Simulation summary

Within DFT (r2SCAN), Mg4HfNb3N8 in R-3m is found to have a states at Fermi level with spin-orbit coupling of 0.25 per eV per atom and a cohesive energy with spin-orbit coupling of 5.71 eV/atom.
Ta6Nb5Pt in Immm, orthorhombic was studied in DFT (r2SCAN), where its states at Fermi level with spin-orbit coupling equals 0.89 per eV per atom and its cohesive energy with spin-orbit coupling equals 7.00 eV/atom.
Within DFT (r2SCAN), Ba2AuAl3 in Fmmm, orthorhombic is found to have a states at Fermi level with spin-orbit coupling of 0.87 per eV per atom.
Within r²SCAN+rVV10, AuTa2S6 in C2/m is found to have a states at Fermi level with spin-orbit coupling of 0.24 per eV per atom.
Within r²SCAN+rVV10, antiperovskite Sr3PbO is found to have a states at Fermi level with spin-orbit coupling of 0.004 per eV per atom.
Within r²SCAN+rVV10, GaTi2Te4 in C2/m, monoclinic is found to have a states at Fermi level with spin-orbit coupling of 0.51 per eV per atom.
Within r²SCAN+rVV10, Tm6FeSb2 in P-62m, hexagonal (remark: 4f levels left out) is found to have a states at Fermi level with spin-orbit coupling of 0.58 per eV per atom.
Ca3Au4In2Ga2 in P-3m1, trigonal was studied in DFT (r2SCAN), where its states at Fermi level with spin-orbit coupling equals 0.47 per eV per atom.
Within DFT (r2SCAN), LiMgTl in P63/mmc is found to have a states at Fermi level with spin-orbit coupling of 0.31 per eV per atom.
CrAu14Ge in Amm2 was studied in DFT (r2SCAN), where its states at Fermi level with spin-orbit coupling equals 0.34 per eV per atom.
Ba3LaHf2O9 in P-3m1, trigonal was studied in DFT (r2SCAN), where its states at Fermi level with spin-orbit coupling equals 0.64 per eV per atom.
Within DFT (r2SCAN), Mg2Pd5Au5 in C2/m, monoclinic is found to have a states at Fermi level with spin-orbit coupling of 0.30 per eV per atom.
Within DFT (r2SCAN), Ba12Pt2Au5 in C2/m, monoclinic is found to have a states at Fermi level with spin-orbit coupling of 0.73 per eV per atom.
Within DFT (r2SCAN), Ni9Pt2Cu in P4/mmm is found to have a states at Fermi level with spin-orbit coupling of 1.11 per eV per atom and a cohesive energy with spin-orbit coupling of 4.64 eV/atom.
IrPd8 in I4/mmm, tetragonal was studied in DFT (r2SCAN), where its states at Fermi level with spin-orbit coupling equals 1.40 per eV per atom.
Within r²SCAN+rVV10, Sr2LaTe3 in P-3m1 is found to have a states at Fermi level with spin-orbit coupling of 0.32 per eV per atom.